crystal; case; method; remark; Fermi-referenced Ti 2p3/2 XPS binding energy calibrated to a single measured peak [eV]
TiN(111), with a full layer of NH in the places of the next N; "surface Ti atom (bonded to 6 N; 3.5 Å below the surface's top heavy atom; one of 12 alike)"; PBEsol ΔSCF on r²SCAN+rVV10 geometries; "its lab check passed, but had no case like this; an idealized termination; its calibration, in a metal, may not carry over"; 454.74
bare C54-TiSi2(001); "surface Ti atom (bonded to 7 Si, and to Cl of the adsorbate; 0.1 Å above the adsorbate-free surface's top heavy atom) beside reacted AlMe2Cl (inserted into a surface bond), coverage 0.64 per nm²"; r²SCAN ΔSCF on r²SCAN+rVV10 geometries; "its lab check passed, but had no case like this; the thin slab distorts; the surface is metastable, as it has a lower form; its calibration, in a metal, may not carry over; other products may be lower"; 454.04